DFT results

According to DFT (r2SCAN), HfZr2TaN4 (P2/m) has a resistivity times mean free path along worst axis of 7.92 ×10⁻¹⁶ Ω m².
At the DFT (r2SCAN) level, BaScZn4 (P6/mmm, #191) shows a resistivity times mean free path along worst axis of 101 ×10⁻¹⁶ Ω m².
At the DFT (r2SCAN) level, AsCu4Ge3La2 (P4mm, #99) shows a resistivity times mean free path along worst axis of 76.2 ×10⁻¹⁶ Ω m².
According to r2SCAN+rVV10, CrPtSe4 (C2/m, #12) has a resistivity times mean free path along worst axis of 47.7 ×10⁻¹⁶ Ω m².
According to DFT (r2SCAN), NSbTi3 (Cmcm, #63) has a resistivity times mean free path along worst axis of 35.6 ×10⁻¹⁶ Ω m².
According to DFT (r2SCAN), AuCa4Pt3 (Pmm2, #25) has a resistivity times mean free path along worst axis of 44.4 ×10⁻¹⁶ Ω m².
At the DFT (r2SCAN) level, RhSiZr2 (Amm2, #38) shows a resistivity times mean free path along worst axis of 17.8 ×10⁻¹⁶ Ω m².
According to DFT (r2SCAN), Nb4GaC2 (R-3m) has a resistivity times mean free path along worst axis of 15.0 ×10⁻¹⁶ Ω m².
At the DFT (r2SCAN) level, AsHf2Ni (P2_1/m, #11) shows a resistivity times mean free path along worst axis of 39.9 ×10⁻¹⁶ Ω m².
According to DFT (r2SCAN), Au4CeZn2 (I4/mmm, #139) has a resistivity times mean free path along worst axis of 15.4 ×10⁻¹⁶ Ω m².
At the DFT (r2SCAN) level, LaIn2Sn (P4/mmm) shows a resistivity times mean free path along worst axis of 12.6 ×10⁻¹⁶ Ω m².
According to r2SCAN+rVV10, NiTa2Te6 (C2/m, #12) has a resistivity times mean free path along worst axis of 351 ×10⁻¹⁶ Ω m².
According to DFT (r2SCAN), Ru3Sc2V (Cmmm, #65) has a resistivity times mean free path along worst axis of 16.8 ×10⁻¹⁶ Ω m².
At the DFT (r2SCAN) level, HfIr4Y3 (P4/mmm, #123) shows a resistivity times mean free path along worst axis of 37.2 ×10⁻¹⁶ Ω m².
According to DFT (r2SCAN), InNb2Rh3 (P4/mmm, #123) has a resistivity times mean free path along worst axis of 11.3 ×10⁻¹⁶ Ω m².
According to DFT (r2SCAN), Y2NiSi (P21/m) has a resistivity times mean free path along worst axis of 125 ×10⁻¹⁶ Ω m².
According to DFT (r2SCAN), Na4Yb2GeP4 (Cc) has a resistivity times mean free path along worst axis of 253 ×10⁻¹⁶ Ω m² and a spin polarisation of current of 32 %.
According to r2SCAN+rVV10, Y6BiP2Se3 (C2/m) has a resistivity times mean free path along worst axis of 48.0 ×10⁻¹⁶ Ω m².
At the DFT (r2SCAN) level, GeInPd5 (P4/mmm, #123) shows a resistivity times mean free path along worst axis of 15.7 ×10⁻¹⁶ Ω m².
At the DFT (r2SCAN) level, Ni8Y3Zr (R3m, #160) shows a resistivity times mean free path along worst axis of 23.9 ×10⁻¹⁶ Ω m².
According to DFT (r2SCAN), HoOs2 (P6_3/mmc, #194) has a resistivity times mean free path along worst axis of 12.8 ×10⁻¹⁶ Ω m².
At the r2SCAN+rVV10 level, Ba4AgTe3 (Pmmm) shows a resistivity times mean free path along worst axis of 70.0 ×10⁻¹⁶ Ω m².
According to DFT (r2SCAN), AuS2Ta (P6_3/mmc, #194) has a resistivity times mean free path along worst axis of 165 ×10⁻¹⁶ Ω m².
According to DFT (r2SCAN), Be3Ga2Nb3 (Cmcm, #63) has a resistivity times mean free path along worst axis of 33.0 ×10⁻¹⁶ Ω m².